Simulation summary

* Gd3YNi4Sb4 (P-43m), at 12 GPa: HSEsol magnetization M 1.75 μB per atom
* trigonal MoReS3Te (No. 156), P = 1.5 GPa: PBE+D3(BJ) magnetization M 0.07 μB per atom
* NaAg3Cr2O6 (Pc): r²SCAN magnetization M 0.33 μB per atom
* C15 TiCo2: LDA magnetization M 0.00 μB per atom